Computed values

Compound  Case  Method  Ag-S distance [Å]
gaseous AgS⁺  triplet, cation of: silver monosulfide  ωB97X-D3(BJ)  2.399
gaseous AgS⁻  singlet, anion of: silver monosulfide  ωB97X-D3(BJ)  2.244